{"compound": "W2CoIr3", "space_group": "P21/m", "method": "DFT (r2SCAN)", "G [GPa]": 166, "tensile modulus [GPa]": 426}
{"compound": "ScHf7TiN11", "space_group": "Cm", "method": "DFT (r2SCAN)", "G [GPa]": 121, "tensile modulus [GPa]": 310}
{"compound": "CaCuGa", "space_group": "Pnma, No. 62", "method": "DFT-PBEsol", "G [GPa]": 30, "tensile modulus [GPa]": 79}
{"compound": "YBi3Mg10O16", "space_group": "P1, No. 1", "method": "DFT (r2SCAN)", "G [GPa]": 55, "tensile modulus [GPa]": 140}
{"compound": "BaSiN2", "space_group": "Cmce", "method": "DFT (r2SCAN)", "G [GPa]": 41, "tensile modulus [GPa]": 108}
{"compound": "MnTi23O48", "space_group": "Cm, No. 8", "method": "r2SCAN+U", "G [GPa]": 67, "tensile modulus [GPa]": 181}
{"compound": "Sc4NiSb4", "space_group": "P-43m, No. 215", "method": "DFT (r2SCAN)", "G [GPa]": 40, "tensile modulus [GPa]": 102}
{"compound": "Mo26Au", "space_group": "Im-3m", "method": "DFT (r2SCAN)", "G [GPa]": 113, "tensile modulus [GPa]": 298}
{"compound": "CeTh3O8", "space_group": "I-43m, No. 217", "method": "DFT (r2SCAN)", "G [GPa]": 89, "tensile modulus [GPa]": 232}
{"compound": "PdW2N3", "space_group": "P-6m2, No. 187", "method": "DFT (r2SCAN)", "G [GPa]": 131, "tensile modulus [GPa]": 345}
{"compound": "Ni2In2Ga", "space_group": "P-3m1", "method": "DFT-PBEsol", "G [GPa]": 59, "tensile modulus [GPa]": 152}
{"compound": "Mg2Be6Te3Se5", "space_group": "P1, No. 1", "method": "r2SCAN+rVV10", "G [GPa]": 35, "tensile modulus [GPa]": 89}
{"compound": "HfMn6Sn6", "space_group": "P6/mmm, No. 191", "method": "DFT (r2SCAN)", "G [GPa]": 52, "tensile modulus [GPa]": 123}
{"compound": "Gd6O(CO3)6(OH)4", "space_group": "P3", "method": "DFT (r2SCAN)", "G [GPa]": 41, "tensile modulus [GPa]": 108}
{"compound": "CsIr4Ge3", "space_group": "P4/mmm", "method": "r2SCAN+rVV10", "G [GPa]": 36, "tensile modulus [GPa]": 91}
{"compound": "ordered Hf1.5Zr1.5Ni", "space_group": "Amm2, No. 38", "method": "DFT (r2SCAN)", "G [GPa]": 37, "tensile modulus [GPa]": 99}
{"compound": "Th11O12Te10", "space_group": "I4/mmm", "method": "r2SCAN+rVV10", "G [GPa]": 50, "tensile modulus [GPa]": 123}
{"compound": "Lu2Hf3N6", "space_group": "C2/m, No. 12", "method": "DFT-PBEsol", "G [GPa]": 138, "tensile modulus [GPa]": 334}
{"compound": "KCu3Ni3Sc(P2O7)4", "space_group": "P2", "method": "r2SCAN+U", "G [GPa]": 59, "tensile modulus [GPa]": 152}
{"compound": "Pd16Se3", "space_group": "C222, No. 21", "method": "DFT (r2SCAN)", "G [GPa]": 22, "tensile modulus [GPa]": 62}
{"compound": "Ti2SnSb3", "space_group": "Fmm2", "method": "DFT (r2SCAN)", "G [GPa]": 48, "tensile modulus [GPa]": 122}
{"compound": "CuSn2S4", "space_group": "P4332", "method": "r2SCAN+rVV10", "G [GPa]": 26, "tensile modulus [GPa]": 69}
{"compound": "SnCN2", "space_group": "R-3m, No. 166", "method": "r2SCAN+rVV10", "G [GPa]": 19, "tensile modulus [GPa]": 51}
{"compound": "BaSrSi3O8", "space_group": "P21/c, No. 14", "method": "DFT (r2SCAN)", "G [GPa]": 36, "tensile modulus [GPa]": 89}
{"compound": "BaHf(PO4)2", "space_group": "C2/m, No. 12", "method": "DFT (r2SCAN)", "G [GPa]": 38, "tensile modulus [GPa]": 95}
{"compound": "Li3CdSbO5", "space_group": "P-1", "method": "DFT (r2SCAN)", "G [GPa]": 49, "tensile modulus [GPa]": 124}
{"compound": "Rb3Ga10Sb7", "space_group": "I41md, No. 109", "method": "r2SCAN+rVV10", "G [GPa]": 29, "tensile modulus [GPa]": 73}
{"compound": "Al2Te3", "space_group": "P61, No. 169", "method": "DFT (r2SCAN)", "G [GPa]": 15, "tensile modulus [GPa]": 38}
{"compound": "Ba2HfO4", "space_group": "I4/mmm, No. 139", "method": "DFT (r2SCAN)", "G [GPa]": 62, "tensile modulus [GPa]": 159}
{"compound": "Bi8InSe12", "space_group": "P-3m1, No. 164", "method": "r2SCAN+rVV10", "G [GPa]": 12, "tensile modulus [GPa]": 31}
{"compound": "CoAl4", "space_group": "Cmmm, No. 65", "method": "DFT (r2SCAN)", "G [GPa]": 75, "tensile modulus [GPa]": 185}
{"compound": "Lu3YO6", "space_group": "Ia-3, No. 206", "method": "DFT (r2SCAN)", "G [GPa]": 73, "tensile modulus [GPa]": 189}